DFT results

germanium (Fd-3m), substitutional P solute on the Ge site at a coherent (111) twin boundary, charge 0, carrier retained (heavily doped case), bulk site taken as zero / r²SCAN (VASP) (remark: not checked against measurements) / site energy (1.2 Å from the fault's middle, in hexagonal stacking) -0.029 eV / site energy (2.1 Å from the fault's middle, in cubic stacking) -0.035 eV / site energy (4.5 Å from the fault's middle, in cubic stacking) 0.006 eV / site energy (5.3 Å from the fault's middle, in cubic stacking) 0.000 eV
gallium arsenide (F-43m), He in an interstitial site at the intrinsic (111) stacking fault, q = 0, with respect to the lowest-energy site in the bulk / PBEsol on rescaled r²SCAN geometries (VASP) (remark: not checked against measurements) / site energy (1.8 Å from the fault's middle towards the anion face, beside 3 Ga and 3 As) -0.171 eV
gallium phosphide (F-43m), Ga-site Mg at the (111) ISF, charge state -1, relative to its bulk site on the lower-energy side of the polar fault / HSE06 on r²SCAN geometries (VASP) (remark: not checked against measurements; uncertain by about 0.005 eV from the potential step across the fault) / site energy (0.4 Å from the fault's middle towards the cation face, in hexagonal stacking) -0.048 eV / site energy (2.8 Å from the fault's middle towards the anion face, in hexagonal stacking) -0.026 eV
silicon carbide (P6_3mc), Zr substituting for Si at the (0001) stacking fault, (4,1) in Zhdanov notation,, 4H, Zhdanov notation read toward the Si face, charge state 0, relative to the same defect on the bulk cubic site / PBEsol on rescaled r²SCAN geometries (VASP) (remark: not checked against measurements) / site energy (0.3 Å from the fault's middle towards the cation face, in cubic stacking) 0.180 eV / site energy (2.2 Å from the fault's middle towards the anion face, in cubic stacking) 0.190 eV / site energy (4.7 Å from the fault's middle towards the anion face, in cubic stacking) 0.010 eV
silicon (P6_3/mmc), substitutional Ge on the Si site at the I3 (T2) (0001) stacking fault, charge state 0, relative to its bulk site / PBEsol on rescaled r²SCAN geometries (VASP) (remark: not checked against measurements) / site energy (1.2 Å from the fault's middle, in hexagonal stacking) -0.006 eV / site energy (2.0 Å from the fault's middle, in cubic stacking) 0.013 eV
aluminum phosphide (F-43m), Al-site Si at the (111) ISF, charge state +1, relative to its bulk site on the lower-energy side of the polar fault / PBEsol on rescaled r²SCAN geometries (VASP) (remark: not checked against measurements; uncertain by about 0.005 eV from the potential step across the fault) / site energy (0.4 Å from the fault's middle towards the cation face, in hexagonal stacking) 0.054 eV / site energy (2.8 Å from the fault's middle towards the anion face, in hexagonal stacking) 0.080 eV / site energy (3.6 Å from the fault's middle towards the cation face, in cubic stacking) 0.011 eV
indium arsenide (F-43m), As-site Se at the (111) ISF, charge state +1, relative to its bulk site on the lower-energy side of the polar fault / HSE06 on r²SCAN geometries (VASP) (remark: not checked against measurements; uncertain by about 0.005 eV from the potential step across the fault) / site energy (0.4 Å from the fault's middle towards the anion face, in hexagonal stacking) 0.001 eV / site energy (3.1 Å from the fault's middle towards the cation face, in hexagonal stacking) -0.009 eV
ruthenium (Fm-3m), Ru-site Re at the (111) ISF, referenced to the corresponding site in the bulk crystal / PBEsol on rescaled r²SCAN geometries (VASP) (remark: not checked against measurements) / site energy (1.1 Å from the fault's middle, in hexagonal stacking) -0.037 eV / site energy (3.2 Å from the fault's middle, in cubic stacking) 0.003 eV
indium antimonide (F-43m), Sb-site C at the (111) ISF, charge state -1, relative to its bulk site on the lower-energy side of the polar fault / PBEsol on rescaled r²SCAN geometries (VASP) (remark: not checked against measurements; the reference site may not be converged; uncertain by about 0.005 eV from the potential step across the fault) / site energy (0.5 Å from the fault's middle towards the anion face, in hexagonal stacking) 0.055 eV / site energy (3.3 Å from the fault's middle towards the cation face, in hexagonal stacking) 0.044 eV / site energy (4.3 Å from the fault's middle towards the anion face, in cubic stacking) 0.026 eV
aluminum antimonide (F-43m), Al-site Zn at the (111) ISF, charge state -1, relative to its bulk site on the lower-energy side of the polar fault / PBEsol on rescaled r²SCAN geometries (VASP) (remark: not checked against measurements; uncertain by about 0.005 eV from the potential step across the fault) / site energy (0.5 Å from the fault's middle towards the cation face, in hexagonal stacking) 0.020 eV / site energy (3.1 Å from the fault's middle towards the anion face, in hexagonal stacking) 0.006 eV
silver (Fm-3m), Ag-site Pt at the (111) ISF, referenced to the corresponding site in the bulk crystal / r²SCAN (VASP) (remark: not checked against measurements) / site energy (1.2 Å from the fault's middle, in hexagonal stacking) 0.025 eV / site energy (3.6 Å from the fault's middle, in cubic stacking) 0.008 eV / site energy (5.9 Å from the fault's middle, in cubic stacking) -0.001 eV / site energy (10.7 Å from the fault's middle, in cubic stacking) -0.001 eV
gold (Fm-3m), Au-site Mg at the (111) ISF, referenced to the corresponding site in the bulk crystal / PBEsol on rescaled r²SCAN geometries (VASP) (remark: not checked against measurements) / site energy (1.2 Å from the fault's middle, in hexagonal stacking) -0.023 eV / site energy (3.6 Å from the fault's middle, in cubic stacking) -0.017 eV
Al (Fm-3m), Ag on Al's site at the intrinsic stacking fault on (111), relative to its site in the bulk / RPBE on rescaled r²SCAN geometries (VASP) (remark: not checked against measurements) / site energy (1.2 Å from the fault's middle, in hexagonal stacking) 0.012 eV / site energy (3.5 Å from the fault's middle, in cubic stacking) 0.038 eV / site energy (5.8 Å from the fault's middle, in cubic stacking) -0.023 eV
boron phosphide (F-43m), substitutional Bi solute on the P site at a coherent (111) twin boundary, rotation-type twin, net charge 0, vs. the equivalent bulk site / HSE06 on r²SCAN geometries (VASP) (remark: not checked against measurements) / site energy (1.0 Å from the fault's middle towards the cation face, in hexagonal stacking) -0.163 eV / site energy (1.6 Å from the fault's middle towards the anion face, in cubic stacking) -0.029 eV
boron arsenide (F-43m), substitutional Cd solute on the B site at a coherent (111) twin boundary, rotational twin, -1 charge state, energy zero at its bulk site on the lower-energy side of the polar interface / r²SCAN (VASP) (remark: not checked against measurements; uncertain by about 0.005 eV from the potential step across the fault) / site energy (1.1 Å from the fault's middle towards the anion face, in hexagonal stacking) -0.160 eV / site energy (1.7 Å from the fault's middle towards the cation face, in cubic stacking) -0.145 eV / site energy (3.8 Å from the fault's middle towards the anion face, in cubic stacking) 0.080 eV / site energy (4.5 Å from the fault's middle towards the cation face, in cubic stacking) 0.014 eV / site energy (6.6 Å from the fault's middle towards the anion face, in cubic stacking) 0.028 eV
indium phosphide (F-43m), substitutional Ge solute on the P site at a coherent (111) twin boundary, rotational twin, -1 charge state, energy zero at its bulk site on the lower-energy side of the polar interface / PBEsol on rescaled r²SCAN geometries (VASP) (remark: not checked against measurements; uncertain by about 0.005 eV from the potential step across the fault) / site energy (1.3 Å from the fault's middle towards the cation face, in hexagonal stacking) 0.021 eV / site energy (2.1 Å from the fault's middle towards the anion face, in cubic stacking) 0.009 eV